formula  symmetry  functional  result
orthorhombic Zr₃NiIr₂ZnIn₂  Amm2, No. 38  r2SCAN  lightness in the CIE L*a*b* color space 79; CIE 1976 a* coordinate -2; CIELAB b* 2; CIELAB chroma C* 3
orthorhombic Ba₂Pd₅Ga₄  Fmmm, No. 69  r2SCAN  E_form -0.7 eV atom⁻¹
orthorhombic Ag₅Sb  Cmmm, No. 65  r2SCAN  Ag 4d electron count per atom (filled states) 9.9; occupied Ag 4d band center relative to the Fermi level -4.79 eV; Sb 5s electron count per atom (filled states) 1.8; occupied Sb 5s band center relative to the Fermi level -9.40 eV; Sb 5p electron count per atom (filled states) 3.9; occupied Sb 5p band center relative to the Fermi level -3.39 eV
hexagonal Ca₂Ni₃Ge  P6₃/mmc, No. 194  r2SCAN  E_form -0.3 eV atom⁻¹
orthorhombic V₂CrSi₆  C222, No. 21  r2SCAN  Js 0.19 T; spin polarization at the Fermi level -44 %
Ba2Pd3Ga2  C2/m  r2SCAN  imaginary part of the dielectric constant due to interband transitions at 3 eV 11; imaginary part of the dielectric constant due to interband transitions at 5 eV 4.4
Fr3SbH2  P-1  r²SCAN+rVV10  atomic volume 39 Å³ per atom
monoclinic Ca₈Pd₂Pt  Cm, No. 8  r2SCAN  total DOS at the Fermi energy calculated with SOC 0.47 per eV per atom
monoclinic MnRhTiS₄  Cm, No. 8  r2SCAN  E_form -1.1 eV atom⁻¹
tetragonal Ti₂FeNiPd₂Al₂  P4̄m2, No. 115  r2SCAN  avg. Bader vol. (Ti) 9.6 Å3; avg. Bader vol. (Fe) 16.1 Å3; avg. Bader vol. (Ni) 16.3 Å3; avg. Bader vol. (Pd) 21.6 Å3; avg. Bader vol. (Al) 8.0 Å3
triclinic YSbO₄  P1̄, No. 2  r2SCAN  single-crystal elastic constant C11 317 GPa; single-crystal elastic constant C12 97.5 GPa; single-crystal elastic constant C13 111 GPa; single-crystal elastic constant C22 311 GPa; single-crystal elastic constant C23 85.5 GPa; single-crystal elastic constant C33 257 GPa
BaVTeO6  P-31c  r2SCAN  shear elastic modulus 41.0 GPa; Young's modulus (Y) 108 GPa; Poisson's ratio ν 0.32; density 5.10 g/cm³; bulk modulus (K) 88.1 GPa; universal anisotropic index 1.8
Sr3ScP3  Pnma  r²SCAN+rVV10  Pugh's ratio B/G 1.77; longitudinal wave speed cL 4.88 km/s; S-wave velocity VS 2.77 km/s; mean acoustic wave velocity 3.08 km/s; θ_Debye 303 K; theoretical minimum κL 0.63 W/mK
monoclinic Na₃Ag₂Sn₄  C2/m, No. 12  r2SCAN  N(EF) 0.18 per eV per atom
monoclinic LiMn(CO₃)(SO₄)  P2₁, No. 4  r²SCAN+U  atomic volume 13 Å³ per atom
tetragonal ScPd₉Sb₂  P4/mmm, No. 123  r2SCAN  3d-projected local density of states at the Fermi level per eV per scandium atom 0.22; 4d-projected local density of states at the Fermi level per eV per palladium atom 0.25; 5s-projected local density of states at the Fermi level per eV per antimony atom 0.019; 5p-projected local density of states at the Fermi level per eV per antimony atom 0.59